Simulation summary

formula & symmetry & functional & remark & result \\
\hline
Y$_{2}$O$_{4}$ & P2$_{1}$/c, No. 14 & r2SCAN & - & smallest commensurate supercell area on Si(111) with at most 2% strain 193 Å²; misfit strain for the best simple lattice match to Si(111) 3.6 % \\
MgSc$_{3}$N & Pm$\bar{3}$m, No. 221 & r2SCAN & - & mass per unit volume 3.13 g/cm^3; energy relative to the most stable decomposition products -4 meV atom⁻¹; cohesive energy (E$_{coh}$) 4.62 eV per atom; density of states at the Fermi level 0.77 per eV per atom \\
CaF$_{2}$(110) grown on CdTe(110) & - & r2SCAN+rVV10 with HSE06 band edges & - & valence-band edge of CaF$_{2}$ above that of CdTe -4.54 eV; conduction-band edge of CaF$_{2}$ above that of CdTe 3.66 eV \\
LaRu$_{2}$(100) grown on NaCl(100) & - & r2SCAN+rVV10 & - & minimum interfacial distance 2.48 angstrom; interface dipole 1.00 eV \\
PbF$_{2}$(110) grown on SnF$_{4}$(001) & - & r2SCAN+rVV10 with HSE06 band edges & - & valence-band edge of PbF$_{2}$ above that of SnF$_{4}$ 4.78 eV; conduction-band edge of PbF$_{2}$ above that of SnF$_{4}$ 4.67 eV \\
AlPO$_{4}$(0001) grown on SrGeTeO$_{6}$(0001) & - & r2SCAN+rVV10 with HSE06 band edges & - & valence-band edge of AlPO$_{4}$ above that of SrGeTeO$_{6}$ 1.33 eV; conduction-band edge of AlPO$_{4}$ above that of SrGeTeO$_{6}$ 3.93 eV \\
GdNbO$_{4}$(110) grown on SnO$_{2}$(100) & - & r2SCAN+rVV10 & - & ideal work of separation (W$_{sep}$) 1.39 J/m2; minimum interfacial distance 2.05 angstrom; interface dipole -2.07 eV \\
IrLaSiO & P4/nmm, No. 129 & r2SCAN & - & V/N 18.1 Å^3/atom \\
Nb$_{5}$Se$_{4}$(100) grown on NaCl(100), fit 3 & - & r2SCAN+rVV10 & - & minimum interfacial distance 2.71 angstrom; interface dipole 0.611 eV \\
interface of In$_{x}$Ga$_{1-x}$As (x = 0.3125) with GaAs, strained to GaAs (001) & - & HSE06 with spin–orbit coupling & - & conduction-band edge of GaAs above that of In$_{0.3125}$Ga$_{0.6875}$As 0.288 eV; valence-band edge of In$_{0.3125}$Ga$_{0.6875}$As above that of GaAs 0.138 eV; calculated E$_{g}$(In$_{0.3125}$Ga$_{0.6875}$As) 0.878 eV; calculated E$_{g}$(GaAs) 1.30 eV \\
Pm-3m BaZrO3(100) on I4/mmm Ba2SnO4(001) & - & r2SCAN+rVV10 & - & ideal work of separation (W$_{sep}$) 2.64 J/m2; minimum interfacial distance 2.11 angstrom; interface dipole 1.64 eV \\
KZnF$_{3}$(100) grown on KMnF$_{3}$(100) & - & r2SCAN+rVV10 & - & ideal work of separation (W$_{sep}$) 1.41 J/m2; minimum interfacial distance 1.94 angstrom; interface dipole 1.01 eV \\
La$_{2}$O$_{2}$Se(0001) grown on SnSe(100) [Pnma] & - & r2SCAN+rVV10 with HSE06 band edges & - & valence-band edge of La$_{2}$O$_{2}$Se above that of SnSe -0.856 eV; conduction-band edge of La$_{2}$O$_{2}$Se above that of SnSe 1.42 eV \\
AlAs(110) grown on YScO$_{3}$(001) & - & r2SCAN+rVV10 with HSE06 band edges & - & valence-band edge of AlAs above that of YScO$_{3}$ 2.70 eV; conduction-band edge of AlAs above that of YScO$_{3}$ -1.62 eV \\
P-62m CaP(10-10) on Pnma Sb2Se3(100) & - & r2SCAN+rVV10 with HSE06 band edges & - & valence-band edge of CaP above that of Sb$_{2}$Se$_{3}$ 0.293 eV; conduction-band edge of CaP above that of Sb$_{2}$Se$_{3}$ -0.0212 eV \\
Rh$_{3}$Ni$_{2}$MgY$_{3}$ & I4mm, No. 107 & r2SCAN & - & bulk modulus 106 GPa \\
TiH$_{2}$(101) grown on AlGaN$_{2}$(100) [wurtzite (11-20)], fit 4 & - & r2SCAN+rVV10 & - & minimum interfacial distance 2.01 angstrom; interface dipole -0.291 eV \\
Cu(111) grown on YbHg(111) & - & r2SCAN+rVV10 & - & ideal work of separation (W$_{sep}$) 2.34 J/m2; minimum interfacial distance 2.64 angstrom; contact potential difference Φ(Cu) − Φ(YbHg) 1.21 eV \\
P63/mmc MoS2(0001) on R-3 La4Ti3O12(0001) & - & r2SCAN+rVV10 with HSE06 band edges & - & valence-band edge of MoS$_{2}$ above that of La$_{4}$Ti$_{3}$O$_{12}$ 0.681 eV; conduction-band edge of MoS$_{2}$ above that of La$_{4}$Ti$_{3}$O$_{12}$ -2.37 eV \\
WNiP & P-62m & PBEsol & - & heat of formation -0.46 eV per atom \\
CaF$_{2}$(110) grown on GdTaO$_{4}$(001) & - & r2SCAN+rVV10 & - & ideal work of separation (W$_{sep}$) 1.05 J/m2; minimum interfacial distance 2.22 angstrom; interface dipole -1.88 eV \\
monolayer MoTe2 on Ti3C2Cl2 & - & r2SCAN+rVV10 & - & W$_{ad}$ (unrelaxed) 0.263 J/m2; monolayer–substrate separation 3.63 angstrom; contact work function 4.51 eV; shift of the vacuum level caused by the 2D overlayer 0.0773 eV \\
LuS(100) grown on SrSnO$_{3}$(010) & - & r2SCAN+rVV10 & this method failed a lab check: work of separation & ideal work of separation (W$_{sep}$) 3.07 J/m2 \\
VN(100) grown on Pt$_{2}$B(0001), fit 2 & - & r2SCAN+rVV10 & - & ideal work of separation (W$_{sep}$) 2.27 J/m2; minimum interfacial distance 2.17 angstrom; contact potential difference Φ(VN) − Φ(Pt$_{2}$B) -1.75 eV \\
Ag$_{2}$F(10$\bar{1}$0) grown on LaCuOS(101) & - & r2SCAN+rVV10 & this method failed a lab check: work of separation & ideal work of separation (W$_{sep}$) 1.42 J/m2 \\
CuSe$_{2}$(101) grown on PbF$_{4}$(001) & - & r2SCAN+rVV10 & - & minimum interfacial distance 2.00 angstrom; interface dipole -3.28 eV \\
Fm-3m Li2Te(110) on C2/m Ga2O3(100) & - & r2SCAN+rVV10 & - & ideal work of separation (W$_{sep}$) 0.336 J/m2; minimum interfacial distance 2.00 angstrom; interface dipole 0.647 eV \\
Pm-3m LuPd(111) on P63mc AlN(11-20), fit 2 & - & r2SCAN+rVV10 with HSE06 band edges & this method failed a lab check: a barrier's change between two metals on one substrate & electron Schottky barrier 2.82 eV; hole Schottky barrier 2.82 eV \\
Ta-terminated ε-TaN-structured TaN(0001) with a W(110) overlayer & - & r2SCAN+rVV10 & - & separation work 6.27 J/m2; work of adhesion (limited to the metal's work of cohesion) 6.27 J/m2; contact angle 53.0 degrees; equilibrium interfacial distance d$_{0}$ 2.26 angstrom \\
LaGa$_{2}$(0001) grown on SrF$_{2}$(111) & - & r2SCAN+rVV10 & this method failed a lab check: work of separation & ideal work of separation (W$_{sep}$) 0.873 J/m2 \\
LaGaO3/NaSbO3 on LaGaO3(001) & - & a dielectric-dependent hybrid with spin–orbit coupling & - & valence-band edge of LaGaO$_{3}$ above that of NaSbO$_{3}$ 0.664 eV; calculated E$_{g}$(LaGaO$_{3}$) 5.82 eV; calculated E$_{g}$(NaSbO$_{3}$) 3.39 eV \\
PtTeSe/HfSe$_{2}$ bilayer & - & r2SCAN+rVV10 with HSE06 band edges & - & conduction-band edge of PtTeSe above that of HfSe$_{2}$ 0.222 eV \\